Calculated properties

cubic CoNi5O8 in #216 by HLE17 -> density of states within about 0.4 eV of the Fermi energy 0.787 states/eV per atom, degree of spin polarisation around EF 29.09 %, highest spin moment of any atom 2.409 Bohr magnetons
tetragonal CaTa7O9 in #123, using the BaTa7O9 cell parameters by HSE06 -> density of states within about 0.4 eV of the Fermi energy 0.144 states/eV per atom
cubic Fe4Co8In3Ga in #221 by r²SCAN-L -> density of states within about 0.4 eV of the Fermi energy 0.465 states/eV per atom, degree of spin polarisation around EF -8.55 %, highest spin moment of any atom 2.899 Bohr magnetons
rhombohedral Mn3GaVSe8 in #160, biaxial ε∥ = +1%, (0001) plane by PBEsol (remark: doubtful) -> density of states within about 0.4 eV of the Fermi energy 0.498 states/eV per atom, degree of spin polarisation around EF -17.45 %, highest spin moment of any atom 2.407 Bohr magnetons, strain energy 1.082 meV per atom, mean in-plane stress σ∥ (positive = tensile) 1.018 GPa
tetragonal RuGa2 in #123 by r²SCAN-L -> density of states within about 0.4 eV of the Fermi energy 0.390 states/eV per atom
hexagonal HfWN2 in #174, biaxial ε∥ = -0.8%, (10-10) plane by HSE06 -> density of states within about 0.4 eV of the Fermi energy 0.102 states/eV per atom
monoclinic Ga4Al2NSb5 in #6 by HSE06 -> density of states within about 0.4 eV of the Fermi energy 0.108 states/eV per atom
orthorhombic Ag10Au2In3Bi in #47 by r2SCAN -> density of states within about 0.4 eV of the Fermi energy 0.307 states/eV per atom
tetragonal MnCdNi2 in #139, using the MnCdAl2 cell parameters by LDA -> density of states within about 0.4 eV of the Fermi energy 0.666 states/eV per atom, highest spin moment of any atom 3.658 Bohr magnetons, magnetocrystalline anisotropy energy (positive for an easy axis) -0.073 meV per atom, uniaxial magnetocrystalline anisotropy constant Ku (positive for easy axis) -0.800 MJ/m³, local orbital moment on the most magnetic species 0.019 Bohr magnetons
tetragonal CrPt12Zn3 in #123, biaxial ε∥ = -1%, (001) plane by LDA (VWN) -> density of states within about 0.4 eV of the Fermi energy 0.838 states/eV per atom, degree of spin polarisation around EF 17.10 %, highest spin moment of any atom 2.168 Bohr magnetons
Ru4CoPtAl6 in P4/mmm, +1% biaxial strain in the (001) plane by r2SCAN -> density of states within about 0.4 eV of the Fermi energy 0.578 states/eV per atom, strain energy 2.906 meV per atom, mean in-plane stress σ∥ (positive = tensile) 3.699 GPa
monoclinic Nb8Co4SnSb3 in #8, ε_biax = -3.6% in the (100) plane, all other strains zero by LDA -> density of states within about 0.4 eV of the Fermi energy 0.877 states/eV per atom